Calculated properties

DFT (r2SCAN) run on hexagonal Sc₃PdPtIn₃ (P6̄) finished: interband imaginary permittivity ε″ at 3 eV = 13, interband imaginary permittivity ε″ at 5 eV = 8.3
DFT (r2SCAN) run on orthorhombic BaCuIn (Pnma) finished: interband imaginary permittivity ε″ at 3 eV = 11, interband imaginary permittivity ε″ at 5 eV = 4.3
DFT (r2SCAN) run on tetragonal Pd₅Cu₂Ag (I4/mmm) finished: interband imaginary permittivity ε″ at 0.5 eV = 53, interband imaginary permittivity ε″ at 0.75 eV = 32, interband imaginary permittivity ε″ at 1 eV = 30, interband imaginary permittivity ε″ at 1.25 eV = 26, interband imaginary permittivity ε″ at 1.5 eV = 21, interband imaginary permittivity ε″ at 2 eV = 16
DFT (r2SCAN) run on monoclinic Cu₂AgAu₂Ga₂ (C2/m) finished: interband imaginary permittivity ε″ at 0.5 eV = 81, interband imaginary permittivity ε″ at 0.75 eV = 63, interband imaginary permittivity ε″ at 1 eV = 53, interband imaginary permittivity ε″ at 1.25 eV = 36, interband imaginary permittivity ε″ at 1.5 eV = 26, interband imaginary permittivity ε″ at 2 eV = 13
DFT (r2SCAN) run on orthorhombic BaPdPtGa₃ (Cmcm) finished: interband imaginary permittivity ε″ at 3 eV = 9.9, interband imaginary permittivity ε″ at 5 eV = 5.3
DFT (r2SCAN) run on Ba2CuIn4Ga3 (P-4m2) finished: interband imaginary permittivity ε″ at 3 eV = 15, interband imaginary permittivity ε″ at 5 eV = 4.9
DFT (r2SCAN) run on monoclinic Ni₂B (dinickel boride) (C2/m) finished: interband imaginary permittivity ε″ at 3 eV = 12, interband imaginary permittivity ε″ at 5 eV = 7.7
DFT (r2SCAN) run on orthorhombic LaNiSi₂ (Cmcm) finished: interband imaginary permittivity ε″ at 0.5 eV = 37, interband imaginary permittivity ε″ at 0.75 eV = 20, interband imaginary permittivity ε″ at 1 eV = 20, interband imaginary permittivity ε″ at 1.25 eV = 20, interband imaginary permittivity ε″ at 1.5 eV = 19, interband imaginary permittivity ε″ at 2 eV = 16